WSeS (tungsten sulfoselenide) in No. 187, uniaxial strain ∥ [11-20]: -2.25% | GFN1-xTB (tight binding) | hole mass (harmonic mean over directions): 0.759 m_e | energy relative to the unstrained cell: 5.729 meV/atom | uniaxial stress, positive in tension: -4.713 GPa
C1 In1 Ta2 in No. 194 | PBE | volume: 15.7 Å³ per atom
Ge3 Hf3 N8 in No. 174, -2% (0001) biaxial strain | r²SCAN | hole mass (harmonic mean over directions): 1.552 m_e | energy relative to the unstrained cell: 10.22 meV/atom | mean in-plane stress, positive in tension: -5.271 GPa
InTiCN in P4/mmm | PBE | energy of formation: 0.12 eV per atom
Hf1 Nb1 O6 Pb2 in No. 123, +1.2% (110) biaxial strain | PBEsol | strain normal to the (110) plane: -1.205 %
WMoN2 in P-3m1, +1.2% biaxial strain in the (0001) plane | PBE+rVV10L | volume: 10.3 Å³ per atom
perovskite lutetium chromite | PET-OMat-S+D3(BJ) (machine-learned potential) (remark: not the ground state) | volume: 10.7 Å³ per atom
Ba2BiTaO6 in P21/c | PBEsol | volume: 15.4 Å³ per atom